Computed values

Crystal  Symmetry  System  Functional  Remark  Result
titanium-doped Hf₀.₇₅Zr₀.₂₅O₂, monoclinic P21/c polymorph, 3.12% cation-site doping  -  stress-free, one quasi-random Hf23Zr8TiO64 cell  r2SCAN+rVV10  -  ρ 8.938 g/cm^3; effective frequency of the polar phonons 344 cm⁻¹
silicon interfacial diffusion at the coincidence-lattice interface of Cu(111) against Si₃N₄(0001) in its β phase  -  matched at 9:1 surface cells, rotated by 0°, Si3N4 strained by -0.3% and -0.3%  DFT (r2SCAN)  this method missed its lab check; an idealized interface  energy of substitutional Si relative to the lowest-energy Si configuration there 0.00 eV; energy of the Si–vacancy pair on the Cu lattice sites above the Si ground-state configuration there 0.42 eV; Si interstitial(cy) energy relative to the Si ground-state configuration there 0.55 eV
MoO₂F₂* → MoO₂F* + F* on Mo(110) precovered with 10.7 NH/nm²  -  1.12 nm² cell  harmonic transition-state theory on RPBE//rev-vdW-DF2  the layer rearranges into a higher form than its reference, and a lower one may exist; the barrier may be too high, as the path starts above the reactants' lowest state; may be too fast, as any rise to the separated fragments isn't counted  200 °C forward rate constant, log10(k/s⁻¹) 3.8; 300 °C forward rate constant, log10(k/s⁻¹) 5.4; 400 °C forward rate constant, log10(k/s⁻¹) 6.5
a-In-Ga-O (cation ratio In:Ga = 1:2)  -  O atom (neighbours Ga at 1.89 Å (which has 4 O), Ga at 1.89 Å (3 O), In at 2.18 Å (5 O); 2.8 Å from the defect) at interstitial H (charge -1; as H on metal; nearest metals Ga at 1.6 Å, Ga at 2.2 Å, Ga at 2.6 Å, In at 2.8 Å and Ga at 3.1 Å)  HSE06 on r2SCAN geometries  such values missed their lab check; a learned potential made the glass; usually not the lowest form at this charge  C_Q (e²qQ/h) of ¹⁷O 3.70 MHz; asymmetry parameter of the nuclear quadrupole interaction 0.33
4H-SiC  -  complex of a Si-on-C antisite and Mg substituting for Si, on the quasi-cubic site of C and the quasi-cubic site of Si, net spin 0 μB at charge 0 and 1 μB at charge -1  HISS  such values missed their lab check  emission FWHM at 0 K for electron capture in charge state 0 0.38 eV; emission linewidth at 0 K for hole capture by the -1 charge state 0.35 eV
a-In-Ga-O (cation ratio In:Ga = 1:5)  -  O atom (bonded to 3 Ga at 1.82 to 1.97 Å), defect-free, quenched sample 4  r2SCAN with semicore states  such values missed their lab check; a learned potential made the glass  C_Q (e²qQ/h) of ¹⁷O 4.68 MHz
rutile TiO₂  -  F substituting for O, net spin 0 μB at charge +1 and 1 μB at charge 0  HISS  depends on the cell's size; the host also self-traps holes; such barriers missed their lab check, and real ones can be far lower  classical hole trapping barrier from configuration-coordinate potential energy curves, defect charge 0 before capture 1.18 eV
reaction Rh(EtCp)(chd)* → Rh(cyclo[C(CHCH3)CHCHCHCH])(chd)* + H* on Rh(111) precovered with 7.6 CO per nm²  -  1.57 nm² cell, chd: 1,3-cyclohexadiene  optB88-vdW//rev-vdW-DF2  the same calculation in rev-vdW-DF2 missed its lab check on clean surfaces' barriers  forward activation barrier from the adsorbed reactant 0.58 eV; transition-state energy relative to that on the clean surface, both referenced to the gas phase -0.57 eV
AlTi  #123  Ar at an interstitial site, under 1 bar of Ar, if no compound forms  r2SCAN+rVV10 on rescaled r2SCAN geometries  not checked against measurements; run without spin, though r2SCAN would give the crystal moments  log10 of the equilibrium concentration of dissolved Ar in atoms per host atom at 100 °C -120.3; log10 of the equilibrium concentration of dissolved Ar in atoms per host atom at 400 °C -69.8; log10 of the equilibrium concentration of dissolved Ar in atoms per host atom at 800 °C -46.4
InP  #216  arsenic on the phosphorus sublattice at the P-core 90° Shockley partial dislocation, Burgers vector 1/6⟨112⟩, line along ⟨110⟩, glide plane (111), core structure: glide set, with the double-period reconstruction, one defect per 16.7 Å of line  dielectric-dependent r2SCAN hybrid on r2SCAN geometries  the same calculation in r2SCAN missed its lab check in Si  binding energy to the dislocation in charge state 0 (positive = attractive) 0.10 eV
gas-phase dissociative electron attachment e⁻ + Sc(vinyl)3 → Sc(vinyl)2 + C2H3⁻  -  -  B2GP-PLYP-D3(BJ)//ωB97X-D3(BJ)  not checked against measurements  thermochemical threshold at 0 K 3.09 eV
F-terminated α-Al₂O₃(0001) (10.2 F/nm²)  -  ligand transfer F* + Zn(CH3)2 → CH3* + ZnF(CH3), which hands CH3 to a top Al atom (originally bonded to 2 O and 2 F), 1.37 nm² cell  ωB97M-V//r2SCAN+rVV10  not checked against measurements; the starting site has a lower form  E_ads before reaction (negative = bound) -0.64 eV; ΔE (separated reactants → separated products) 0.53 eV; ΔE from separated reactants to adsorbed products, prior to desorption -0.62 eV; E_des of the gaseous product 1.15 eV